First-principles data

According to hybrid DFT (HSE06), GeSiSe₃ in C2/m has a computed monolayer energy gap of 1.90 eV.